Ti_3 cluster on the clean m-HfO2(-111) surface, lowest-energy flat-lying configuration
functional: r2SCAN+rVV10
shortest intracluster Ti–Ti distance: 2.52 Å
distance to the nearest surface O atom: 1.98 Å
sum of the Bader charges of the cluster atoms: 1.46 e
net spin magnetization of the cluster by Hirshfeld partitioning: 1.9 μ_B
cluster adhesion energy referenced to the unrelaxed gas-phase cluster in its supported shape (positive means bound): 7.29 eV

2-atom Ti cluster on the Ag(111) surface, lowest-energy flat-lying configuration
functional: r2SCAN+rVV10
shortest intracluster Ti–Ti distance: 2.04 Å
distance to the nearest surface Ag atom: 2.71 Å
sum of the Bader charges of the cluster atoms: 1.20 e
net spin magnetization of the cluster by Hirshfeld partitioning: 1.8 μ_B
cluster adhesion energy referenced to the unrelaxed gas-phase cluster in its supported shape (positive means bound): 4.31 eV